Relaxed structures from a DFT study of a Ge vacancy near the interface of pseudomorphic Si0.5Ge0.5 on Si(001)

They can include metastable forms and reference structures, such as a clean host or a free molecule. Learned potentials proposed many of the starting structures, and made any amorphous part.

A periodic cell (Ge59Si180, charge -2), relaxed in r2SCAN:
239
Lattice="12.174 0 0 0 12.174 0 0 0 33.1968" pbc="T T T"
Ge 7.903 0.598 0.709
Si 11.582 1.816 0.695
Si 3.036 3.021 0.749
Si 6.668 4.268 0.689
Ge 10.34 5.473 0.685
Ge 1.827 6.67 0.735
Si 5.458 7.966 0.708
Ge 9.11 9.165 0.719
Ge 0.62 10.311 0.72
Si 4.26 11.573 0.744
Ge 0.008 0.017 2.137
Si 3.636 1.206 2.136
Ge 7.237 2.454 2.13
Ge 10.983 3.626 2.12
Si 2.4 4.813 2.134
Ge 6.063 6.109 2.074
Ge 9.771 7.317 2.148
Si 1.215 8.495 2.146
Si 4.876 9.763 2.12
Si 8.469 10.963 2.147
Si 1.842 0.613 3.544
Si 5.428 1.792 3.54
Ge 9.113 3.041 3.545
Si 0.609 4.255 3.547
Ge 4.215 5.473 3.521
Si 11.618 7.876 3.541
Ge 3.036 9.153 3.538
Si 6.667 10.364 3.532
Ge 10.301 11.55 3.54
Ge 7.887 6.728 3.551
Si 12.168 6.059 4.915
Si 3.627 7.302 4.921
Si 7.269 8.563 4.919
Ge 10.969 9.687 4.941
Si 2.432 11.004 4.944
Si 6.056 12.17 4.926
Ge 9.7 1.209 5.017
Ge 1.196 2.425 4.977
Ge 4.842 3.616 4.969
Ge 8.477 4.869 4.992
Ge 1.818 6.66 6.328
Ge 5.454 7.902 6.306
Si 4.237 11.6 6.307
Si 7.824 0.615 6.355
Si 11.541 1.816 6.415
Si 3.014 3.053 6.392
Si 6.666 4.213 6.382
Ge 10.369 5.465 6.389
Ge 9.098 9.071 6.363
Ge 0.603 10.422 6.384
Ge 4.831 9.773 7.719
Ge 8.531 10.983 7.744
Si 12.119 0.045 7.844
Ge 3.635 1.219 7.782
Si 7.237 2.409 7.753
Si 10.945 3.612 7.785
Si 2.433 4.853 7.766
Ge 6.06 6.054 7.77
Si 9.677 7.25 7.812
Ge 1.177 8.514 7.768
Si 1.78 0.627 9.188
Si 5.461 1.868 9.19
Ge 9.079 3 9.158
Ge 0.605 4.232 9.185
Si 4.221 5.445 9.156
Si 7.881 6.639 9.191
Ge 11.498 7.887 9.212
Ge 3.014 9.152 9.201
Ge 6.683 10.365 9.159
Si 10.302 11.582 9.223
Ge 6.135 0.054 10.598
Si 1.222 2.413 10.616
Si 4.832 3.678 10.557
Ge 8.368 4.792 10.64
Si 12.157 6.051 10.601
Ge 3.641 7.259 10.595
Ge 7.299 8.494 10.571
Si 10.899 9.755 10.568
Si 2.393 11.007 10.552
Ge 9.568 1.177 10.705
Ge 0.58 10.375 11.944
Ge 4.216 11.638 11.942
Ge 11.533 1.806 11.996
Si 3.054 3.035 11.955
Ge 10.296 5.439 11.97
Si 1.795 6.62 11.978
Si 5.482 7.887 11.977
Si 9.119 9.178 11.967
Ge 6.582 3.951 12.193
Si 7.71 0.747 12.269
Si 3.993 1.377 13.341
Ge 1.228 8.489 13.336
Ge 4.924 9.761 13.323
Si 8.588 11.008 13.323
Si 0.082 0.023 13.392
Si 2.385 4.816 13.367
Ge 6.03 6.042 13.365
Ge 9.671 7.325 13.364
Ge 10.729 3.576 13.466
Si 6.318 2.053 14.236
Ge 2.037 0.687 14.671
Si 0.533 4.23 14.735
Si 10.409 11.591 14.736
Si 8.737 2.94 14.815
Si 4.21 5.423 14.788
Si 7.875 6.639 14.775
Ge 11.54 7.946 14.785
Ge 3.1 9.087 14.767
Ge 6.789 10.403 14.768
Si 6.212 0.21 15.977
Si 5.066 3.554 15.95
Ge 1.289 2.471 16.148
Ge 9.756 1.241 16.156
Si 8.521 4.852 16.164
Ge 0.021 6.064 16.167
Si 3.676 7.246 16.165
Ge 7.336 8.494 16.165
Si 10.977 9.807 16.159
Ge 2.516 10.994 16.152
Si 3.224 3.065 17.425
Si 4.419 11.666 17.428
Si 7.926 0.587 17.538
Si 11.617 1.839 17.533
Si 6.685 4.293 17.507
Si 10.338 5.463 17.533
Si 1.872 6.7 17.546
Si 5.478 7.905 17.539
Si 9.183 9.149 17.54
Si 0.638 10.38 17.52
Si 3.719 1.245 18.843
Si 2.523 4.85 18.846
Si 4.921 9.798 18.829
Si 0.034 0.016 18.895
Si 7.331 2.454 18.862
Si 10.989 3.654 18.893
Si 6.107 6.095 18.905
Si 9.778 7.311 18.889
Si 1.249 8.544 18.878
Si 8.545 10.958 18.907
Si 1.884 0.629 20.22
Si 5.518 1.845 20.242
Si 9.152 3.048 20.244
Si 0.672 4.263 20.216
Si 7.943 6.71 20.249
Si 11.604 7.922 20.249
Si 3.091 9.177 20.212
Si 4.291 5.491 20.265
Si 6.721 10.345 20.255
Si 10.377 11.576 20.254
Si 6.114 0.011 21.605
Si 9.762 1.227 21.614
Si 1.256 2.443 21.596
Si 4.901 3.661 21.618
Si 8.553 4.878 21.608
Si 0.05 6.088 21.595
Si 3.681 7.339 21.593
Si 7.329 8.525 21.621
Si 10.985 9.747 21.613
Si 2.469 10.978 21.599
Si 7.936 0.613 22.976
Si 11.597 1.837 22.964
Si 3.07 3.053 22.974
Si 6.727 4.271 22.977
Si 10.387 5.485 22.961
Si 1.86 6.718 22.965
Si 5.5 7.921 22.977
Si 9.157 9.139 22.978
Si 0.64 10.363 22.967
Si 4.289 11.578 22.973
Si 0.021 0.011 24.334
Si 3.672 1.226 24.339
Si 7.328 2.44 24.34
Si 10.984 3.66 24.333
Si 2.46 4.885 24.331
Si 6.107 6.093 24.341
Si 9.767 7.307 24.334
Si 1.238 8.535 24.335
Si 4.89 9.748 24.337
Si 8.542 10.962 24.342
Si 1.844 0.62 25.701
Si 5.498 1.833 25.702
Si 9.155 3.049 25.7
Si 0.631 4.277 25.699
Si 4.28 5.482 25.704
Si 7.937 6.7 25.7
Si 11.585 7.924 25.702
Si 3.062 9.139 25.7
Si 6.713 10.352 25.704
Si 10.367 11.575 25.703
Si 6.099 0.004 27.066
Si 9.755 1.224 27.071
Si 1.233 2.448 27.064
Si 4.884 3.655 27.069
Si 8.537 4.87 27.068
Si 0.013 6.097 27.069
Si 3.663 7.309 27.064
Si 7.318 8.523 27.066
Si 10.968 9.747 27.07
Si 2.447 10.965 27.063
Si 7.921 0.613 28.431
Si 11.582 1.835 28.432
Si 3.057 3.05 28.433
Si 6.709 4.26 28.435
Si 10.359 5.483 28.434
Si 1.838 6.705 28.435
Si 5.487 7.91 28.426
Si 9.137 9.137 28.435
Si 0.623 10.358 28.428
Si 4.27 11.57 28.429
Si 0.017 0.007 29.797
Si 3.655 1.22 29.797
Si 7.305 2.431 29.804
Si 10.966 3.655 29.8
Si 2.445 4.877 29.799
Si 6.086 6.084 29.796
Si 9.736 7.306 29.798
Si 1.224 8.535 29.796
Si 4.873 9.736 29.785
Si 8.523 10.964 29.8
Si 1.839 0.607 31.174
Si 5.469 1.829 31.171
Si 9.135 3.04 31.161
Si 0.623 4.257 31.162
Si 4.264 5.481 31.175
Si 7.902 6.699 31.163
Si 11.564 7.921 31.15
Si 3.053 9.135 31.162
Si 6.686 10.352 31.156
Si 10.359 11.576 31.152
Si 9.763 1.222 32.527
Si 1.232 2.433 32.542
Si 4.843 3.647 32.548
Si 8.484 4.856 32.514
Si 0.004 6.092 32.496
Si 3.666 7.318 32.532
Si 7.274 8.525 32.522
Si 10.952 9.747 32.507
Si 2.468 10.957 32.539
Si 6.053 12.165 32.526

A periodic cell (Ge59Si180, charge -1, net moment 1 μB), relaxed in r2SCAN:
239
Lattice="12.174 0 0 0 12.174 0 0 0 33.1968" pbc="T T T"
Ge 7.897 0.599 0.698
Si 11.576 1.818 0.683
Si 3.031 3.024 0.738
Si 6.661 4.269 0.677
Ge 10.332 5.472 0.672
Ge 1.82 6.672 0.723
Si 5.452 7.968 0.694
Ge 9.104 9.165 0.705
Ge 0.615 10.312 0.706
Si 4.256 11.575 0.733
Ge 0.01 0.02 2.119
Si 3.639 1.21 2.12
Ge 7.236 2.458 2.114
Ge 10.982 3.63 2.105
Si 2.4 4.819 2.12
Ge 6.06 6.113 2.059
Ge 9.772 7.319 2.131
Si 1.213 8.499 2.131
Si 4.88 9.765 2.104
Si 8.468 10.964 2.13
Si 1.847 0.617 3.522
Si 5.432 1.795 3.524
Ge 9.111 3.048 3.527
Si 0.609 4.262 3.527
Ge 4.216 5.478 3.506
Ge 7.886 6.736 3.528
Si 11.617 7.882 3.523
Ge 3.041 9.154 3.514
Si 6.671 10.366 3.515
Ge 10.303 11.554 3.514
Si 6.065 -0.001 4.905
Ge 1.207 2.432 4.947
Ge 4.851 3.623 4.949
Si 0.005 6.071 4.895
Si 3.633 7.31 4.904
Si 7.275 8.567 4.902
Ge 10.969 9.697 4.917
Si 2.446 11.006 4.913
Ge 9.706 1.213 4.988
Ge 8.484 4.883 4.967
Si 7.838 0.616 6.331
Ge 1.827 6.673 6.312
Ge 5.463 7.905 6.287
Ge 9.101 9.091 6.346
Ge 0.619 10.419 6.341
Si 4.249 11.599 6.281
Si 11.551 1.823 6.372
Si 3.023 3.06 6.365
Si 6.678 4.226 6.357
Ge 10.375 5.489 6.359
Ge 3.641 1.22 7.744
Si 7.26 2.417 7.715
Si 10.973 3.632 7.728
Si 2.448 4.862 7.739
Ge 1.193 8.532 7.75
Ge 4.838 9.773 7.696
Ge 8.519 10.993 7.744
Si 12.148 0.045 7.779
Ge 6.069 6.057 7.755
Si 9.704 7.282 7.787
Si 1.79 0.613 9.142
Si 5.483 1.867 9.135
Ge 9.119 3.014 9.094
Ge 0.618 4.241 9.145
Si 4.229 5.447 9.145
Si 7.897 6.691 9.148
Ge 11.523 7.912 9.203
Ge 3.029 9.167 9.187
Ge 6.659 10.384 9.166
Si 10.355 11.559 9.158
Si 1.285 2.426 10.549
Si 4.773 3.624 10.516
Ge 8.473 4.852 10.542
Si 2.463 11.039 10.536
Ge 6.011 0.061 10.6
Ge 9.713 1.186 10.59
Si 0.027 6.064 10.567
Ge 3.651 7.267 10.578
Ge 7.295 8.515 10.574
Si 10.931 9.777 10.574
Ge 10.35 5.474 11.945
Ge 0.645 10.383 11.928
Si 7.861 0.627 12.015
Ge 11.638 1.794 11.965
Si 3.114 2.8 11.962
Ge 6.587 4.205 11.957
Si 1.836 6.57 11.97
Si 5.451 7.963 11.978
Si 9.126 9.204 11.958
Ge 4.041 12.024 12.076
Si 2.439 4.695 13.302
Ge 1.258 8.467 13.318
Ge 4.846 9.916 13.257
Si 0.251 0.053 13.397
Si 7.044 2.343 13.412
Ge 10.877 3.607 13.402
Ge 6.007 6.105 13.39
Ge 9.686 7.343 13.351
Si 8.621 11.026 13.353
Ge 2.33 0.744 14.69
Si 8.947 3.01 14.743
Si 0.611 4.223 14.731
Ge 6.738 10.421 14.735
Si 10.5 11.61 14.718
Si 5.103 1.71 14.803
Si 4.172 5.406 14.766
Si 7.88 6.667 14.761
Ge 11.561 7.947 14.771
Ge 3.11 9.1 14.765
Ge 9.722 1.216 16.124
Si 8.481 4.852 16.13
Ge 0.012 6.049 16.148
Si 10.967 9.799 16.149
Si 6.037 0.031 16.171
Ge 1.267 2.428 16.153
Si 4.826 3.619 16.154
Si 3.651 7.237 16.153
Ge 7.302 8.515 16.151
Ge 2.478 10.973 16.178
Si 7.878 0.601 17.527
Si 11.567 1.826 17.528
Si 6.668 4.245 17.504
Si 10.312 5.445 17.51
Si 1.841 6.698 17.549
Si 5.452 7.88 17.533
Si 9.156 9.149 17.522
Si 0.596 10.371 17.537
Si 3.053 3.081 17.591
Si 4.3 11.533 17.597
Si 12.161 0.009 18.902
Si 3.657 1.217 18.91
Si 7.298 2.435 18.886
Si 10.95 3.647 18.891
Si 2.435 4.891 18.938
Si 6.08 6.068 18.892
Si 9.744 7.298 18.868
Si 1.214 8.532 18.889
Si 4.875 9.699 18.926
Si 8.505 10.952 18.891
Si 7.915 6.692 20.24
Si 11.563 7.905 20.247
Si 1.82 0.612 20.262
Si 5.48 1.827 20.267
Si 9.124 3.039 20.255
Si 0.595 4.266 20.265
Si 4.266 5.484 20.284
Si 3.032 9.126 20.27
Si 6.7 10.324 20.272
Si 10.331 11.567 20.257
Si 9.727 1.216 21.623
Si 1.207 2.436 21.623
Si 4.87 3.65 21.633
Si 8.52 4.87 21.614
Si 12.165 6.089 21.627
Si 3.648 7.307 21.637
Si 7.31 8.505 21.628
Si 10.947 9.733 21.61
Si 2.425 10.958 21.625
Si 6.085 12.165 21.619
Si 7.905 0.603 22.987
Si 11.555 1.825 22.984
Si 3.035 3.043 22.985
Si 6.697 4.263 22.986
Si 10.34 5.478 22.986
Si 1.819 6.693 22.99
Si 5.478 7.913 22.99
Si 9.131 9.122 22.987
Si 0.596 10.345 22.98
Si 4.255 11.565 22.982
Si 3.645 1.217 24.344
Si 7.301 2.433 24.347
Si 10.948 3.651 24.347
Si 2.427 4.867 24.35
Si 1.207 8.522 24.346
Si 4.866 9.741 24.346
Si 8.516 10.951 24.347
Si 12.162 12.171 24.345
Si 6.082 6.085 24.351
Si 9.735 7.3 24.354
Si 1.817 0.609 25.704
Si 5.471 1.826 25.705
Si 9.125 3.04 25.711
Si 0.599 4.262 25.71
Si 4.254 5.475 25.709
Si 7.907 6.693 25.714
Si 11.559 7.913 25.715
Si 3.036 9.131 25.704
Si 6.689 10.346 25.709
Si 10.339 11.563 25.711
Si 6.079 0 27.068
Si 9.732 1.215 27.076
Si 1.21 2.436 27.069
Si 4.863 3.649 27.071
Si 8.514 4.864 27.075
Si 12.166 6.087 27.077
Si 3.641 7.303 27.066
Si 7.295 8.52 27.073
Si 10.946 9.739 27.076
Si 2.427 10.958 27.064
Si 7.9 0.608 28.433
Si 11.561 1.826 28.434
Si 3.036 3.045 28.432
Si 6.687 4.255 28.437
Si 10.339 5.476 28.437
Si 1.819 6.699 28.436
Si 5.465 7.907 28.427
Si 9.117 9.132 28.437
Si 0.604 10.353 28.429
Si 4.251 11.566 28.428
Si 0.003 0.003 29.796
Si 3.641 1.217 29.793
Si 7.29 2.428 29.803
Si 10.951 3.65 29.799
Si 2.431 4.873 29.796
Si 6.07 6.081 29.794
Si 9.721 7.302 29.796
Si 1.209 8.531 29.793
Si 4.858 9.735 29.783
Si 8.509 10.961 29.799
Si 11.552 7.919 31.145
Si 10.346 11.573 31.147
Si 1.827 0.606 31.17
Si 5.455 1.828 31.166
Si 9.121 3.037 31.156
Si 0.611 4.254 31.156
Si 4.25 5.48 31.17
Si 7.888 6.696 31.157
Si 3.039 9.134 31.156
Si 6.673 10.35 31.15
Si 9.756 1.221 32.52
Si 1.225 2.434 32.535
Si 4.835 3.648 32.54
Si 8.475 4.855 32.505
Si 12.17 6.091 32.488
Si 3.656 7.319 32.523
Si 7.267 8.524 32.513
Si 10.945 9.747 32.498
Si 2.462 10.958 32.531
Si 6.046 12.165 32.516

A periodic cell (Ge59Si180, charge -3, net moment 1 μB), relaxed in r2SCAN:
239
Lattice="12.174 0 0 0 12.174 0 0 0 33.1968" pbc="T T T"
Ge 7.914 0.6 0.709
Si 11.593 1.824 0.694
Si 3.047 3.023 0.746
Si 6.678 4.268 0.691
Ge 10.348 5.475 0.687
Ge 1.836 6.672 0.733
Si 5.468 7.966 0.706
Ge 9.119 9.166 0.719
Ge 0.628 10.314 0.716
Si 4.27 11.574 0.741
Ge 0.034 0.028 2.132
Si 3.663 1.212 2.131
Ge 7.265 2.459 2.134
Ge 11.009 3.637 2.125
Si 2.424 4.819 2.132
Ge 6.087 6.113 2.077
Si 1.238 8.502 2.142
Si 4.901 9.768 2.115
Si 8.494 10.969 2.147
Ge 9.796 7.325 2.153
Si 1.875 0.621 3.535
Si 5.458 1.797 3.539
Ge 4.241 5.479 3.523
Si 11.65 7.89 3.542
Ge 3.066 9.157 3.53
Si 6.695 10.372 3.528
Ge 10.332 11.565 3.537
Ge 9.145 3.048 3.553
Si 0.641 4.27 3.55
Ge 7.915 6.734 3.555
Si 6.099 0.006 4.925
Si 0.047 6.085 4.921
Si 3.662 7.313 4.922
Si 7.305 8.577 4.916
Ge 11.021 9.714 4.938
Si 2.485 11.015 4.93
Ge 9.752 1.22 5.029
Ge 1.244 2.435 4.967
Ge 4.884 3.625 4.969
Ge 8.528 4.881 5.001
Ge 5.49 7.917 6.304
Ge 9.144 9.103 6.344
Si 4.285 11.611 6.306
Si 7.87 0.625 6.357
Si 11.611 1.823 6.418
Si 3.058 3.063 6.391
Si 6.713 4.225 6.382
Ge 10.432 5.482 6.393
Ge 1.865 6.691 6.353
Ge 0.674 10.439 6.377
Ge 4.872 9.786 7.723
Si 0.062 0.059 7.846
Ge 3.688 1.231 7.78
Si 7.287 2.421 7.753
Si 11.049 3.63 7.78
Si 2.48 4.864 7.766
Ge 6.104 6.069 7.765
Si 9.748 7.298 7.784
Ge 1.254 8.565 7.8
Ge 8.579 10.997 7.751
Ge 9.17 3.017 9.106
Si 7.945 6.703 9.14
Si 1.88 0.647 9.245
Si 5.512 1.878 9.19
Ge 0.702 4.215 9.234
Si 4.263 5.457 9.151
Ge 11.557 7.926 9.21
Ge 6.72 10.38 9.163
Si 10.414 11.565 9.169
Ge 3.082 9.229 9.265
Ge 8.526 4.872 10.53
Ge 6.095 0.04 10.604
Ge 9.791 1.195 10.595
Si 4.804 3.664 10.552
Si 0.054 6.082 10.575
Ge 3.676 7.272 10.585
Ge 7.335 8.508 10.578
Si 10.973 9.786 10.59
Si 1.436 2.436 10.716
Si 2.554 11.101 10.682
Ge 6.662 4.196 11.936
Ge 10.38 5.487 11.95
Si 7.94 0.634 11.997
Ge 11.685 1.818 11.997
Si 1.829 6.647 11.975
Si 5.502 7.879 11.975
Si 9.155 9.206 11.967
Ge 0.663 10.424 11.968
Si 3.271 2.934 12.188
Ge 4.299 11.892 12.236
Si 2.407 4.822 13.326
Ge 1.243 8.504 13.34
Ge 4.909 9.762 13.284
Si 0.191 0.057 13.447
Si 7.024 2.312 13.359
Ge 10.865 3.617 13.411
Ge 6.024 6.046 13.394
Ge 9.685 7.34 13.358
Si 8.605 11.012 13.357
Si 4.751 1.621 14.262
Ge 2.201 0.741 14.734
Si 8.908 2.995 14.709
Si 0.588 4.241 14.739
Si 10.45 11.599 14.732
Si 4.159 5.429 14.781
Si 7.875 6.654 14.762
Ge 11.544 7.952 14.784
Ge 3.098 9.102 14.781
Ge 6.735 10.398 14.754
Si 5.878 0.108 15.969
Si 4.737 3.481 15.961
Ge 9.651 1.21 16.117
Si 8.441 4.821 16.114
Ge 1.173 2.426 16.172
Ge 12.148 6.048 16.159
Si 3.63 7.245 16.168
Ge 7.29 8.494 16.158
Si 10.926 9.791 16.163
Ge 2.411 10.966 16.186
Si 7.736 0.592 17.418
Si 6.563 4.177 17.393
Si 11.486 1.825 17.533
Si 3.028 3.06 17.528
Si 10.264 5.431 17.507
Si 5.428 7.878 17.536
Si 9.122 9.135 17.532
Si 0.557 10.343 17.547
Si 4.276 11.543 17.533
Si 1.813 6.686 17.551
Si 7.234 2.418 18.826
Si 6.032 6.014 18.832
Si 8.431 10.972 18.834
Si 12.116 0.002 18.889
Si 3.621 1.207 18.87
Si 10.896 3.64 18.897
Si 2.413 4.859 18.907
Si 9.706 7.281 18.869
Si 1.175 8.512 18.895
Si 4.843 9.717 18.895
Si 1.789 0.605 20.235
Si 5.438 1.817 20.237
Si 9.056 3.025 20.225
Si 0.568 4.249 20.245
Si 7.862 6.657 20.207
Si 11.526 7.884 20.248
Si 3.007 9.125 20.25
Si 10.27 11.564 20.219
Si 4.235 5.467 20.259
Si 6.663 10.323 20.251
Si 9.685 1.209 21.599
Si 1.181 2.424 21.607
Si 4.84 3.638 21.615
Si 8.478 4.854 21.598
Si 12.141 6.069 21.618
Si 3.625 7.299 21.612
Si 7.272 8.488 21.594
Si 10.902 9.73 21.584
Si 2.395 10.954 21.606
Si 6.052 12.163 21.601
Si 7.874 0.595 22.973
Si 11.522 1.815 22.961
Si 3.009 3.034 22.972
Si 6.664 4.252 22.978
Si 10.309 5.46 22.968
Si 1.798 6.684 22.973
Si 5.45 7.905 22.974
Si 9.095 9.106 22.963
Si 0.562 10.34 22.956
Si 4.227 11.56 22.968
Si 3.624 1.211 24.335
Si 7.278 2.425 24.338
Si 10.926 3.64 24.335
Si 2.409 4.861 24.338
Si 6.06 6.08 24.341
Si 9.713 7.289 24.335
Si 1.185 8.518 24.327
Si 4.844 9.735 24.332
Si 8.491 10.939 24.329
Si 12.138 12.165 24.328
Si 1.796 0.603 25.693
Si 5.452 1.819 25.701
Si 9.106 3.031 25.704
Si 0.582 4.255 25.699
Si 4.236 5.47 25.703
Si 7.89 6.686 25.704
Si 11.54 7.905 25.7
Si 3.016 9.126 25.692
Si 6.67 10.339 25.701
Si 10.318 11.553 25.697
Si 9.72 1.207 27.067
Si 1.199 2.432 27.063
Si 4.853 3.645 27.068
Si 8.504 4.86 27.069
Si 12.155 6.083 27.067
Si 3.629 7.301 27.06
Si 7.285 8.515 27.067
Si 10.936 9.733 27.066
Si 2.415 10.954 27.057
Si 6.068 12.168 27.064
Si 7.893 0.603 28.431
Si 11.552 1.821 28.429
Si 3.028 3.04 28.43
Si 6.681 4.251 28.435
Si 10.332 5.472 28.432
Si 1.811 6.695 28.432
Si 5.458 7.903 28.425
Si 9.111 9.127 28.434
Si 0.595 10.348 28.424
Si 4.242 11.561 28.426
Si 0.003 0.001 29.795
Si 3.642 1.215 29.794
Si 7.291 2.425 29.803
Si 10.951 3.647 29.798
Si 2.431 4.871 29.796
Si 6.072 6.08 29.795
Si 9.722 7.299 29.796
Si 1.21 8.529 29.794
Si 4.859 9.733 29.784
Si 8.51 10.958 29.8
Si 11.555 7.916 31.149
Si 1.83 0.604 31.172
Si 5.46 1.825 31.17
Si 9.126 3.036 31.161
Si 0.613 4.252 31.159
Si 4.255 5.476 31.174
Si 7.893 6.694 31.163
Si 3.043 9.131 31.161
Si 6.678 10.347 31.155
Si 10.35 11.572 31.153
Si 9.77 1.224 32.527
Si 1.237 2.435 32.539
Si 4.849 3.647 32.547
Si 8.488 4.856 32.514
Si 0.007 6.091 32.495
Si 3.67 7.318 32.53
Si 7.279 8.525 32.522
Si 10.956 9.747 32.505
Si 2.473 10.959 32.536
Si 6.059 12.165 32.524
